[DFT-r2SCAN] Sc2Zn7 [Cmcm]: interband ε2 at 0.5 eV = 67, interband ε2 at 0.75 eV = 60, interband ε2 at 1 eV = 50, interband ε2 at 1.25 eV = 43, interband ε2 at 1.5 eV = 37, interband ε2 at 2 eV = 26
[DFT-r2SCAN] Hf4Ni15Sn [P4/mmm]: interband ε2 at 3 eV = 21, interband ε2 at 5 eV = 8.5
[DFT-r2SCAN] HfZrO [P2_1/c]: interband ε2 at 3 eV = 12, interband ε2 at 5 eV = 9.6
[DFT-r2SCAN] Dy2NiSn6 [Cmmm]: interband ε2 at 3 eV = 18, interband ε2 at 5 eV = 7.8